Computed values

the Ge wet-etch step modeled by Ge-Ge cleavage of the Ge(OH)3-GeH3 cluster with F⁻(aq) (3 additional explicit H₂O, etchant at 1 mol L⁻¹, associative reaction path) was studied in ωB97M-V/C-PCM//B3LYP-D4 (remark: this method missed its lab check; the change with temperature is unreliable; ωB97M-V's barriers for Ge and SiGe are far above those from measured etch rates), where its log10 k (Eyring, per bond, k in s⁻¹, 80 °C, 1 M etchant) equals -5.5.

the aqueous cleavage of the Si-O bond of Si(OH)3-OAs(OH)2 (a cluster model of arsenic-doped oxide) by HF with H3O⁺ (associative route in 1 M pre-associated etchant with 3 extra explicit solvent waters) was studied in r2SCAN-D4/SMD//B3LYP-D4 (remark: this method missed its lab check; the change with temperature is unreliable), where its log10 of the per-bond transition state theory rate in s⁻¹ at 80 °C with 1 M preformed etchant complex equals 4.4.

Within r2SCAN-D4/SMD//B3LYP-D4, the aqueous-phase reaction of F⁻ with the zirconium silicate model cluster Si(OH)3–OZr(OH)3 that breaks the Si–O bond (3 additional explicit H₂O, etchant at 1 mol L⁻¹, associative reaction path) (remark: this method missed its lab check; the change with temperature is unreliable; the metal has fewer neighbors than in many solids, so may react far more easily than its film; the metal may hold too few waters; forms with a further bridge, which can be much lower, were left out) is found to have a log10 k (Eyring, per bond, k in s⁻¹, 80 °C, 1 M etchant) of 2.0.

OH⁻-mediated Si–O bond breaking with N(CH3)4⁺ participation in the SiO2 model compound Si(OH)2F-OSi(OH)3 in water (associative route in 1 M pre-associated etchant with 3 extra explicit solvent waters) was studied in LC-ωPBE-D3(BJ)/SMD//B3LYP-D4 (remark: this method missed its lab check; the change with temperature is unreliable), where its log10 of the per-bond transition state theory rate in s⁻¹ at 80 °C with 1 M preformed etchant complex equals 5.7.

Within r2SCAN-D4/SMD//B3LYP-D4, the aqueous cleavage of the Ge-O bond of GeCl(OH)2-OGeH3 (a cluster model of GeO2) by OH⁻ (3 further explicit waters, etchant at 1 mol/L, associative path) (remark: this method missed its lab check; the change with temperature is unreliable) is found to have a log10 k (Eyring, per bond, k in s⁻¹, 80 °C, 1 M etchant) of 4.5.

the reaction in which H3PO4 cleaves the Zr–N bond of Zr(OH)3-NH2, a model fragment of an oxidised zirconium nitride surface, in an aqueous medium (pathway with the entering group first bound to the metal, at 1 M etchant with 3 more explicit waters) was studied in LC-ωPBE-D3(BJ)/SMD//B3LYP-D4 (remark: this method missed its lab check; the change with temperature is unreliable; the metal has fewer neighbors than in many solids, so may react far more easily than its film; the metal may hold too few waters; ωB97M-V's barriers on metals are below measured ones), where its log10 k (Eyring, per bond, k in s⁻¹, 80 °C, 1 M etchant) equals 5.6 and its log10 k (Eyring, per bond, k in s⁻¹, 160 °C, 1 M etchant) equals 6.8.

Within LC-ωPBE-D3(BJ)/SMD//B3LYP-D4, the breaking of the Si-C bond in a cluster model of SiC or SiCO, Si(CH2SiH3)2(OH)-CH2SiH3, through acid hydrolysis with H3O⁺ in water (dissociative route in 1 M etchant with 3 extra explicit solvent waters) (remark: this method missed its lab check; the change with temperature is unreliable; probably too high, as the hydronium must stay beside the bond) is found to have a log10 k (Eyring, per bond, k in s⁻¹, 80 °C, 1 M etchant) of -12.2 and a log10 k (Eyring, per bond, k in s⁻¹, 160 °C, 1 M etchant) of -9.4.

Within PBE0-D3(BJ)/SMD//B3LYP-D4, the cleavage of the Si–O bond in the Sn silicate model cluster Si(OH)3-OSn(OH)3 by aqueous HF2⁻ (3 additional explicit H₂O, etchant at 1 mol L⁻¹, associative reaction path) (remark: this method missed its lab check; the change with temperature is unreliable; the metal has fewer neighbors than in many solids, so may react far more easily than its film; the metal may hold too few waters; forms with a further bridge, which can be much lower, were left out) is found to have a log10 k (Eyring, per bond, k in s⁻¹, 80 °C, 1 M etchant) of 5.4.

Within ωB97M-V/C-PCM//B3LYP-D4, aqueous Ge–Ge bond scission in the Ge model cluster GeH(GeH3)F–GeH3 by HF (3 additional explicit H₂O, etchant at 1 mol L⁻¹, associative reaction path) (remark: this method missed its lab check; the change with temperature is unreliable; ωB97M-V's barriers for Ge and SiGe are far above those from measured etch rates) is found to have a log10 k (Eyring, per bond, k in s⁻¹, 80 °C, 1 M etchant) of -13.0.

Within LC-ωPBE-D3(BJ)/SMD//B3LYP-D4, the breaking of the Si-C bond in a cluster model of SiC or SiCO, Si(OH)3-CH2CH2SiH3, through acid hydrolysis with H3O⁺ in water (dissociative route in 1 M etchant with 3 extra explicit solvent waters) (remark: this method missed its lab check; the change with temperature is unreliable; probably too high, as the hydronium must stay beside the bond) is found to have a log10 k (Eyring, per bond, k in s⁻¹, 80 °C, 1 M etchant) of -16.1 and a log10 k (Eyring, per bond, k in s⁻¹, 160 °C, 1 M etchant) of -12.4.

Within DLPNO-CCSD(T)/CBS//B3LYP-D4 plus ωB97M-V/SMD solvation, B–F cleavage of [B(OH)2F-F]⁻(aq) by OH⁻(aq) (dissociative route in 1 M etchant with 3 extra explicit solvent waters) (remark: this method missed its lab check; the change with temperature is unreliable; continuum solvation is poor at so high a charge) is found to have a log10 k (Eyring, per bond, k in s⁻¹, 80 °C, 1 M etchant) of -1.3.

the reaction of the silicon oxynitride model cluster Si(OSiH3)(NH2)2-NHSiH3 with H3PO4 in water to break the Si–N bond (3 additional explicit H₂O, etchant at 1 mol L⁻¹, associative reaction path) was studied in LC-ωPBE-D3(BJ)/SMD//B3LYP-D4 (remark: this method missed its lab check; the change with temperature is unreliable; probably overstates the barrier, as another protonated group would leave first; ωB97M-V's Si-N barriers are far below those from measured etch rates), where its log10 k (Eyring, per bond, k in s⁻¹, 80 °C, 1 M etchant) equals 7.1 and its log10 k (Eyring, per bond, k in s⁻¹, 160 °C, 1 M etchant) equals 8.1.

Within PBE0-D3(BJ)/SMD//B3LYP-D4, F⁻-induced Si–Si bond scission in the silicon model cluster Si(SiH3)2(OH)–SiH3 in water (no further explicit waters, etchant at 1 mol/L, associative path) (remark: this method missed its lab check; the change with temperature is unreliable; with so few waters the separated reactants lie too high, so the etchant seems too reactive) is found to have a log10 k (Eyring, per bond, k in s⁻¹, 80 °C, 1 M etchant) of 7.8.

Within LC-ωPBE-D3(BJ)/SMD//B3LYP-D4, NH3-assisted hydrolysis of the Ga–N bond in the GaN cluster model Ga(OH)2(H2O)-NHGa(OH)2(H2O) in aqueous solution (explicit solvation by 3 extra waters, 1 molar etchant, hydrolytic mechanism) (remark: this method missed its lab check; the change with temperature is unreliable; the metal has fewer neighbors than in many solids, so may react far more easily than its film; the metal may hold too few waters; ωB97M-V's barriers on metals are below measured ones; forms with a further bridge, which can be much lower, were left out) is found to have a log10 k (Eyring, per bond, k in s⁻¹, 80 °C, 1 M etchant) of 2.4.

the Ta–O bond-breaking reaction with two HF in aqueous etching of Ta2O5, modeled by the TaO(OH)2-OTaO(OH)2 cluster (with 3 extra waters treated explicitly, 1 mol L⁻¹ preassembled etchant, metal first coordinates the incoming group) was studied in LC-ωPBE-D3(BJ)/SMD//B3LYP-D4 (remark: this method missed its lab check; the change with temperature is unreliable; the metal has fewer neighbors than in many solids, so may react far more easily than its film; the metal may hold too few waters; ωB97M-V's barriers on metals are below measured ones; forms with a further bridge, which can be much lower, were left out), where its log10 of the per-bond transition state theory rate in s⁻¹ at 80 °C with 1 M preformed etchant complex equals 1.8.

the aqueous cleavage of the Ge-O bond of Ge(OH)3-OSiH3 (a cluster model of SiGe's oxide) by Cl⁻ (3 further explicit waters, etchant at 1 mol/L, associative path) was studied in LC-ωPBE-D3(BJ)/SMD//B3LYP-D4 (remark: this method missed its lab check; the change with temperature is unreliable), where its log10 k (Eyring, per bond, k in s⁻¹, 80 °C, 1 M etchant) equals -1.0.

Within r2SCAN-D4/SMD//B3LYP-D4, the aqueous cleavage of the Zr-O bond of Zr(OH)3-OSi(OH)3 (a cluster model of a silicate of Zr) by acid hydrolysis with H3O⁺ (explicit solvation by 3 extra waters, 1 molar etchant, hydrolytic mechanism) (remark: this method missed its lab check; the change with temperature is unreliable; the metal has fewer neighbors than in many solids, so may react far more easily than its film; the metal may hold too few waters; ωB97M-V's barriers on metals are below measured ones; forms with a further bridge, which can be much lower, were left out) is found to have a log10 k (Eyring, per bond, k in s⁻¹, 80 °C, 1 M etchant) of 4.2 and a log10 k (Eyring, per bond, k in s⁻¹, 160 °C, 1 M etchant) of 5.6.

NH3-assisted hydrolysis of the Al–O bond in the Al2O3 cluster model Al(OH)2(H2O)-OAl(OH)2(H2O) in aqueous solution (explicit solvation by 3 extra waters, 1 molar etchant, hydrolytic mechanism) was studied in LC-ωPBE-D3(BJ)/SMD//B3LYP-D4 (remark: this method missed its lab check; the change with temperature is unreliable; the metal has fewer neighbors than in many solids, so may react far more easily than its film; the metal may hold too few waters; ωB97M-V's barriers on metals are below measured ones; forms with a further bridge, which can be much lower, were left out), where its log10 k (Eyring, per bond, k in s⁻¹, 80 °C, 1 M etchant) equals 6.7.

Within ωB97M-V/C-PCM//B3LYP-D4, the aqueous cleavage of the Ge-O bond of Ge(GeH3)3-OH (a cluster model of germanium) by H2O2 (keeping its O-O bond) (3 additional explicit H₂O, etchant at 1 mol L⁻¹, associative reaction path) (remark: this method missed its lab check; the change with temperature is unreliable) is found to have a log10 k (Eyring, per bond, k in s⁻¹, 80 °C, 1 M etchant) of -5.6.

aqueous-phase Si–Cl scission of SiCl(OH)2-Cl by the OH⁻ ion (3 additional explicit water molecules, 1 M etchant, direct pathway without adduct formation) was studied in LC-ωPBE-D3(BJ)/SMD//B3LYP-D4 (remark: this method missed its lab check; the change with temperature is unreliable), where its log10 k (Eyring, per bond, k in s⁻¹, 80 °C, 1 M etchant) equals 5.3.

the aqueous cleavage of the Si-O bond of Si(OSiH3)(OH)2-OSiH3 (a cluster model of SiO2) by water (helped by HF) (3 further explicit waters, etchant at 1 mol/L, associative path) was studied in LC-ωPBE-D3(BJ)/SMD//B3LYP-D4 (remark: this method missed its lab check; the change with temperature is unreliable), where its log10 k (Eyring, per bond, k in s⁻¹, 80 °C, 1 M etchant) equals -2.1.

the aqueous cleavage of the Si-O bond of Si(OPO(OH)2)(OSiH3)2-OSiH3 (a cluster model of SiO2) by acid hydrolysis with H3O⁺ (3 additional explicit H₂O, etchant at 1 mol L⁻¹, associative reaction path) was studied in r2SCAN-D4/SMD//B3LYP-D4 (remark: this method missed its lab check; the change with temperature is unreliable; probably too high, as the hydronium must stay beside the bond), where its log10 k (Eyring, per bond, k in s⁻¹, 80 °C, 1 M etchant) equals 1.9 and its log10 k (Eyring, per bond, k in s⁻¹, 160 °C, 1 M etchant) equals 1.8.

H3PO4-promoted Si–N hydrolysis of the silicon nitride model cluster Si(NH2)3-N(SiH3)2 in water (3 additional explicit H₂O, etchant at 1 mol L⁻¹, associative reaction path) was studied in PBE0-D3(BJ)/SMD//B3LYP-D4 (remark: this method missed its lab check; the change with temperature is unreliable; probably overstates the barrier, as another protonated group would leave first; ωB97M-V's Si-N barriers are far below those from measured etch rates), where its log10 k (Eyring, per bond, k in s⁻¹, 80 °C, 1 M etchant) equals -0.8 and its log10 k (Eyring, per bond, k in s⁻¹, 160 °C, 1 M etchant) equals 1.9.

the aqueous SiH2(OH)-Ge(GeH3)3 + F⁻ reaction (Si–Ge cleavage, SiGe cluster model) (3 additional explicit H₂O, etchant at 1 mol L⁻¹, associative reaction path) was studied in PBE0-D3(BJ)/SMD//B3LYP-D4 (remark: this method missed its lab check; the change with temperature is unreliable; ωB97M-V's barriers for Ge and SiGe are far above those from measured etch rates), where its log10 k (Eyring, per bond, k in s⁻¹, 80 °C, 1 M etchant) equals 3.5.

the aqueous cleavage of the Si-N bond of SiF3-NHSiH3 (a cluster model of silicon nitride) by acetic acid (3 additional explicit H₂O, etchant at 1 mol L⁻¹, associative reaction path) was studied in ωB97M-V/C-PCM//B3LYP-D4 (remark: this method missed its lab check; the change with temperature is unreliable; ωB97M-V's Si-N barriers are far below those from measured etch rates), where its log10 k (Eyring, per bond, k in s⁻¹, 80 °C, 1 M etchant) equals 5.2.

Within PBE0-D3(BJ)/SMD//B3LYP-D4, the aqueous cleavage of the Si-O bond of SiF2-O in the ring SiF2O(SiH2O)3 (a cluster model of SiO2) by water (neat H₂O, associative path, 3 added explicit H₂O) (remark: this method missed its lab check; the change with temperature is unreliable) is found to have a log10 of the per-bond transition state theory rate in s⁻¹ at 80 °C in pure H2O of 4.4 and a log10 of the per-bond transition state theory rate in s⁻¹ at 160 °C in pure H2O of 4.3.

Within PBE0-D3(BJ)/SMD//B3LYP-D4, aqueous-phase Si–H scission of Si(OH)F2-H by the OH⁻ ion (3 additional explicit H₂O, etchant at 1 mol L⁻¹, associative reaction path) (remark: this method missed its lab check; the change with temperature is unreliable) is found to have a log10 k (Eyring, per bond, k in s⁻¹, 80 °C, 1 M etchant) of 3.6.

Within PBE0-D3(BJ)/SMD//B3LYP-D4, the aqueous cleavage of the Si-O bond of Si(OSiH3)2(SiH3)-OSiH3 (a cluster model of silicon's native oxide) by HF (3 additional explicit H₂O, etchant at 1 mol L⁻¹, associative reaction path) (remark: this method missed its lab check; the change with temperature is unreliable) is found to have a log10 k (Eyring, per bond, k in s⁻¹, 80 °C, 1 M etchant) of 1.9.

Within PBE0-D3(BJ)/SMD//B3LYP-D4, OH⁻-mediated In–O bond scission in the In2O3 model cluster In(OH)2(H2O)-OIn(OH)2(H2O) in water (explicit solvation by 3 extra waters, 1 molar etchant, hydrolytic mechanism) (remark: this method missed its lab check; the change with temperature is unreliable; the metal has fewer neighbors than in many solids, so may react far more easily than its film; the metal may hold too few waters; ωB97M-V's barriers on metals are below measured ones; forms with a further bridge, which can be much lower, were left out) is found to have a log10 k (Eyring, per bond, k in s⁻¹, 80 °C, 1 M etchant) of 9.7.

Within DLPNO-CCSD(T)/CBS//B3LYP-D4 plus ωB97M-V/SMD solvation, the cleavage of the Ge-H bond in GeH(GeH3)2-H (Ge cluster model) by aqueous OH⁻ (3 additional explicit water molecules, 1 M etchant, direct pathway without adduct formation) (remark: this method missed its lab check; the change with temperature is unreliable; rough, as its top isn't a saddle; ωB97M-V's barriers for Ge and SiGe are far above those from measured etch rates) is found to have a log10 k (Eyring, per bond, k in s⁻¹, 80 °C, 1 M etchant) of -8.5.

the aqueous cleavage of the Sn-O bond of Sn(OH)3-OSn(OH)3 (a cluster model of SnO2) by acid hydrolysis with H3O⁺ (2 further explicit waters, etchant at 1 mol/L, hydrolysis) was studied in ωB97M-V/C-PCM//B3LYP-D4 (remark: this method missed its lab check; the change with temperature is unreliable; the metal has fewer neighbors than in many solids, so may react far more easily than its film; the metal may hold too few waters; ωB97M-V's barriers on metals are below measured ones; forms with a further bridge, which can be much lower, were left out), where its log10 k (Eyring, per bond, k in s⁻¹, 80 °C, 1 M etchant) equals 3.4 and its log10 k (Eyring, per bond, k in s⁻¹, 160 °C, 1 M etchant) equals 5.0.

Within PBE0-D3(BJ)/SMD//B3LYP-D4, the aqueous cleavage of the Si-N bond of Si(SiH3)2(NH2)-NHSiH3 (a cluster model of silicon-rich nitride) by acid hydrolysis with H3O⁺ (3 further explicit waters, etchant at 1 mol/L, associative path) (remark: this method missed its lab check; the change with temperature is unreliable; ωB97M-V's Si-N barriers are far below those from measured etch rates) is found to have a log10 k (Eyring, per bond, k in s⁻¹, 80 °C, 1 M etchant) of 8.4 and a log10 k (Eyring, per bond, k in s⁻¹, 160 °C, 1 M etchant) of 7.4.